Computed values

r2SCAN predicts that the (100) surface plane of Ta₄N₅ (space group I4/m, tetragonal) (6.8 Å thin film) has a mean distance to the nearest neighbour of 2.018 Å, a distance between the film's outermost nuclei of 6.075 Å and a shortest distance between two atoms of 1.935 Å.
r2SCAN gives the (110) surface plane of Hf₃MnN (space group Cmcm, orthorhombic) (9.3 Å thin film) (remark: doubtful) a mean distance to the nearest neighbour of 2.288 Å, a distance between the film's outermost nuclei of 8.433 Å and a shortest distance between two atoms of 2.113 Å.
r2SCAN predicts that the (110) surface plane of TiNbWAl (space group F-43m, cubic) (6.7 Å thin film) has a mean distance to the nearest neighbour of 2.705 Å, a distance between the film's outermost nuclei of 4.592 Å and a shortest distance between two atoms of 2.629 Å.
r2SCAN gives the (110) surface plane of Rh₃Cu₇ (space group C2/m, monoclinic) (14.1 Å thin film) a mean distance to the nearest neighbour of 2.525 Å, a distance between the film's outermost nuclei of 13.14 Å and a shortest distance between two atoms of 2.473 Å.
r2SCAN gives the (11-20) surface plane of ZrNb₃N₄ (space group P-6m2, hexagonal) (4.5 Å thin film) a mean distance to the nearest neighbour of 2.037 Å, a distance between the film's outermost nuclei of 3.017 Å and a shortest distance between two atoms of 1.978 Å.
r2SCAN predicts that the (010) surface plane of Pd₂In (space group Pnma, orthorhombic) (4.2 Å thin film) (remark: doubtful: the cells may differ in a second way, such as a distortion that only some of them made, so their differences needn't come from the stated change) has a mean distance to the nearest neighbour of 2.706 Å, a distance between the film's outermost nuclei of 2.519 Å and a shortest distance between two atoms of 2.676 Å.
r2SCAN predicts that the (10-11) surface plane of Ti₂Se₃ (space group R-3c, rhombohedral) (7.8 Å thin film) has a mean distance to the nearest neighbour of 2.415 Å, a distance between the film's outermost nuclei of 7.641 Å and a shortest distance between two atoms of 2.369 Å.
r2SCAN predicts that the (11-20) surface plane of V₃CoNi₂Si₃ (space group P3m1, trigonal) (3.7 Å thin film) (remark: doubtful) has a mean distance to the nearest neighbour of 2.293 Å, a distance between the film's outermost nuclei of 2.234 Å and a shortest distance between two atoms of 2.226 Å.
r2SCAN gives the (010) surface of RhBi2 (space group P21/c) (13.6 Å film) a mean distance to the nearest neighbour of 2.671 Å, a distance between the film's outermost nuclei of 12.34 Å and a shortest distance between two atoms of 2.590 Å.
HSE06 gives the (110) surface plane of SbPS₄ (space group C222₁, orthorhombic) (10.9 Å thin film) a mean distance to the nearest neighbour of 2.109 Å, a distance between the film's outermost nuclei of 9.319 Å and a shortest distance between two atoms of 1.968 Å.
r2SCAN gives the (11-20) surface plane of CsMnVCl₆ (space group P312, trigonal) (9.5 Å thin film) a mean distance to the nearest neighbour of 2.465 Å, a distance between the film's outermost nuclei of 9.681 Å and a shortest distance between two atoms of 2.200 Å.
PBEsol gives the (100) surface of Zn3Sb2 (space group P-1) (16.9 Å film) a mean distance to the nearest neighbour of 2.580 Å, a distance between the film's outermost nuclei of 15.68 Å and a shortest distance between two atoms of 2.488 Å.
r2SCAN predicts that the (110) surface plane of Ti₂RuAu (space group P4/mmm, tetragonal) (6.4 Å thin film) has a mean distance to the nearest neighbour of 2.617 Å, a distance between the film's outermost nuclei of 4.360 Å and a shortest distance between two atoms of 2.520 Å.
r2SCAN predicts that the (11-20) surface plane of ordered Ba₀.₅Ca₀.₅As (space group P-6m2, hexagonal) (9.4 Å thin film) has a mean distance to the nearest neighbour of 2.802 Å and a distance between the film's outermost nuclei of 7.321 Å.
r2SCAN gives the (100) surface plane of ordered HgSe₀.₅Te₀.₅ (space group Pmn2₁, orthorhombic) (13.4 Å thin film) a mean distance to the nearest neighbour of 2.665 Å, a distance between the film's outermost nuclei of 12.04 Å and a shortest distance between two atoms of 2.601 Å.
r2SCAN gives the (110) surface plane of Ti₄MoCo₃ (space group P4/mmm, tetragonal) (6.4 Å thin film) a mean distance to the nearest neighbour of 2.496 Å, a distance between the film's outermost nuclei of 4.560 Å and a shortest distance between two atoms of 2.367 Å.
r2SCAN gives the (10-10) surface of Zr6CO2 (space group P-31m) (14.6 Å film) a mean distance to the nearest neighbour of 2.245 Å, a distance between the film's outermost nuclei of 12.87 Å and a shortest distance between two atoms of 2.138 Å.
PBEsol predicts that a (100) film of PdPb2 (about 14 Å thick, with Sn for the outermost Pb) has a mean distance to the nearest neighbour of 2.811 Å, a height between the outermost atoms of 12.28 Å and a distance from a replaced site to the nearest atom of the rest of the film of 2.676 Å.
r2SCAN predicts that the (100) surface of HfSe (space group I41md) (5.3 Å film) has a mean distance to the nearest neighbour of 2.646 Å, a distance between the film's outermost nuclei of 3.785 Å and a shortest distance between two atoms of 2.520 Å.
PBEsol gives the (110) surface of Pt3PdNi4 (space group P4mm) (3.8 Å film) a mean distance to the nearest neighbour of 2.450 Å, a distance between the film's outermost nuclei of 1.957 Å and a shortest distance between two atoms of 2.296 Å.
r2SCAN predicts that the (11-20) surface plane of Mg₂Pd₄In₃ (space group P-3m1, trigonal) (6.8 Å thin film) has a mean distance to the nearest neighbour of 2.701 Å, a distance between the film's outermost nuclei of 5.259 Å and a shortest distance between two atoms of 2.614 Å.
HSE06 gives the (100) surface plane of MgAc₂O₄ (space group I4/mmm, tetragonal) (9.8 Å thin film) a mean distance to the nearest neighbour of 2.178 Å, a distance between the film's outermost nuclei of 8.421 Å and a shortest distance between two atoms of 1.972 Å.
PBEsol gives the (10-10) surface of NbCrSi (space group P-62m) (11.4 Å film) a mean distance to the nearest neighbour of 2.451 Å, a distance between the film's outermost nuclei of 9.914 Å and a shortest distance between two atoms of 2.321 Å.
HSE06 gives the (010) surface plane of Sc₂S₃ (space group Fddd, orthorhombic) (5.1 Å thin film) a mean distance to the nearest neighbour of 2.471 Å, a distance between the film's outermost nuclei of 3.171 Å and a shortest distance between two atoms of 2.450 Å.
r2SCAN predicts that the (110) surface of Fe5CoNi4 (space group P4/m) (7.9 Å film) has a mean distance to the nearest neighbour of 2.425 Å, a distance between the film's outermost nuclei of 7.129 Å and a shortest distance between two atoms of 2.388 Å.
HSE06 gives the (010) surface plane of BeZnSe₂ (space group Pmc2₁, orthorhombic) (6.6 Å thin film) a mean distance to the nearest neighbour of 2.287 Å, a distance between the film's outermost nuclei of 4.613 Å and a shortest distance between two atoms of 2.258 Å.
r2SCAN+D3(BJ) gives a sheet of 1T-TaTe2 (space group P-3m1) (1 layer) a mean distance to the nearest neighbour of 2.792 Å, a height between the outermost atoms of 3.598 Å and a lattice constant a of 3.697 Å.
PBEsol predicts that the (10-10) surface of GdPdTl (space group P-62m) (13.3 Å film) has a mean distance to the nearest neighbour of 2.847 Å, a distance between the film's outermost nuclei of 11.51 Å and a shortest distance between two atoms of 2.801 Å.
HSE06 predicts that the (001) surface plane of Li₂O (space group Pnma, orthorhombic) (14.6 Å thin film) has a mean distance to the nearest neighbour of 1.901 Å, a distance between the film's outermost nuclei of 13.52 Å and a shortest distance between two atoms of 1.821 Å.
PBEsol predicts that a (110)-oriented slab of V₂MoMn (≈8 Å thick, Mn → Co substitution at the outermost Mn sites) has a mean distance to the nearest neighbour of 2.456 Å, a height between the outermost atoms of 6.174 Å and a distance from a replaced site to the nearest atom of the rest of the film of 2.413 Å.
r2SCAN predicts that the (010) surface plane of Ni₂SeTe₂ (space group P-1, triclinic) (10.6 Å thin film) has a mean distance to the nearest neighbour of 2.366 Å, a distance between the film's outermost nuclei of 9.402 Å and a shortest distance between two atoms of 2.261 Å.
r2SCAN predicts that the (010) surface plane of La₃PtCu (space group C2/m, monoclinic) (8.1 Å thin film) has a mean distance to the nearest neighbour of 2.768 Å, a distance between the film's outermost nuclei of 6.300 Å and a shortest distance between two atoms of 2.469 Å.